We ran DD-r2SCANH with spin-orbit coupling on CsCaICl2 in I4/mcm and found that its theoretical band gap is 7.4 eV.

We ran GW (G0W0 from r2SCAN) on RbHg(NO$_2$)$_3$ in R3, rhombohedral and found that its theoretical band gap is 3.3 eV.

We ran HSE06 on ScMgCuP$_2$ in P3m1, trigonal and found that its theoretical band gap is 0.3 eV.

We ran r2SCAN on ZrZnGa in P4/nmm, tetragonal and found that its theoretical band gap is 0.0 eV.

When Cs$_2$ZnSiTe$_4$ in P2/c, monoclinic is calculated with HSE06, the theoretical band gap is 2.1 eV.

We ran r2SCAN on Ca$_2$LaPd$_2$ in R$\bar{3}$, rhombohedral and found that its theoretical band gap is 0.0 eV.

We ran HSE06 on CrSb$_2$S$_4$Br in C2/m, monoclinic and found that its theoretical band gap is 1.7 eV.

We ran HSE06 on TaICl$_6$ in C2, monoclinic and found that its theoretical band gap is 2.7 eV.

We ran r2SCAN on KNbO2 in P63/mmc and found that its theoretical band gap is 1.4 eV.

We ran r2SCAN+rVV10 on YAgS$_2$ in P$\bar{4}$2$_1$m, tetragonal and found that its theoretical band gap is 1.6 eV.

When AuSbTe in C2/c, monoclinic is calculated with HSE06, the theoretical band gap is 0.7 eV.

When chalcopyrite ZnSiP$_2$ in I$\bar{4}$2d, tetragonal is calculated with DD-RSH-CAM with spin-orbit coupling, the theoretical band gap is 1.9 eV. In experiments on ZnSiP2 (I-42d), the band gap is 2.07 eV (chalcopyrite, pseudodirect).

We ran r2SCAN+rVV10 on ZnAsSe3 in R-3 and found that its theoretical band gap is 1.2 eV.

We ran r2SCAN+D4 on GeF$_2$ in P2$_1$2$_1$2$_1$, orthorhombic and found that its theoretical band gap is 4.5 eV.

We ran HSE06+D3 on Zr$_3$Po$_3$Cl$_{14}$ in P2, monoclinic and found that its theoretical band gap is 1.7 eV.

We ran DD-r2SCANH with spin-orbit coupling on Ca2InNbO6 in P21/c and found that its theoretical band gap is 6.0 eV.